Calculated properties

At the PBEsol level, La₂Si₂Te in R-3m shows a ΔE_f of -1.13 eV atom⁻¹.
At the rVV10 level, Li₂TeI₆ in R-3 shows a ΔE_f of -0.98 eV atom⁻¹.
According to optPBE-vdW, the Ir-Co-Al compound Ir₂CoAl₄ in R-3m has a ΔE_f of -0.78 eV atom⁻¹.
At the PET-MAD-S 1.6 (machine-learned potential) level, BaAuSeF in P4/nmm shows a ΔE_f of -2.14 eV atom⁻¹.
At the r2SCAN level, Al3BAs3Sb in P3m1 shows a ΔE_f of -0.16 eV atom⁻¹.
According to r2SCAN+D3(BJ)-ATM, the silver sodium bismuth bromide AgNa₂BiBr₆ in R3 has a ΔE_f of -1.31 eV atom⁻¹.
According to r2SCAN+SOC, HfTiNbGa in P4mm has a ΔE_f of -0.28 eV atom⁻¹.
At the HSE06 level, NbWCN in Pm (remark: doubtful: it includes the strain energy of another functional's geometry) shows a ΔE_f of -0.64 eV atom⁻¹.
According to MACE-MPA-0 (machine-learned potential), the Sr-Ag-Ga compound Sr₂AgGa in Fm-3m has a ΔE_f of -0.31 eV atom⁻¹.
According to HSE06, the calcium zirconium antimonide CaZrSb₂ in R3m has a ΔE_f of -0.89 eV atom⁻¹.
According to MS2, the rubidium beryllium cadmium arsenide Rb₂BeCdAs₂ in P-4m2 (remark: doubtful: it includes the strain energy of another functional's geometry) has a ΔE_f of -0.28 eV atom⁻¹.
At the r2SCAN+D3(BJ) level, Ba2LuSbO6 in Fm-3m shows a ΔE_f of -3.02 eV atom⁻¹.
According to optPBE-vdW, ZrSnPtTe6 in Cm has a ΔE_f of -0.41 eV atom⁻¹.
At the r2SCAN level, BeHgSi₂P₄ in I-4 shows a ΔE_f of -0.25 eV atom⁻¹.
At the MS1 level, the Ni-Rh-Ga compound NiRh₂Ga₃ in P4/mmm shows a ΔE_f of -0.62 eV atom⁻¹.
At the r2SCAN+SOC level, InB₄As₂P₃ in R3m shows a ΔE_f of -0.07 eV atom⁻¹.
At the PBEsol level, the Mn-Pt-Ni compound Mn₄Pt₃Ni in P4/mmm shows a ΔE_f of -0.16 eV atom⁻¹.
According to r2SCAN, SrCu2SiSSe3 in P1 has a ΔE_f of -0.91 eV atom⁻¹.
According to TPSS, the Fe-Pt-Al compound FePtAl₂ in P4/mmm (remark: doubtful: it includes the strain energy of another functional's geometry) has a ΔE_f of -0.71 eV atom⁻¹.
At the PBEsol level, the lithium aluminum carbide LiAlC in F-43m shows a ΔE_f of -0.14 eV atom⁻¹.
According to r2SCAN+D3(BJ), Ge₂S₃Te in Pm has a ΔE_f of -0.20 eV atom⁻¹.
According to LDA, the lithium zinc nitride Li₄ZnN₂ in R-3m has a ΔE_f of -0.68 eV atom⁻¹.
According to MACE-MPA-0+D3(BJ) (machine-learned potential), Cd₂Zn₃S₄Se in I-4m2 has a ΔE_f of -0.75 eV atom⁻¹.
At the r2SCAN level, the Nb-Ru-Al compound NbRu₅Al₄ in P4/mmm shows a ΔE_f of -0.69 eV atom⁻¹.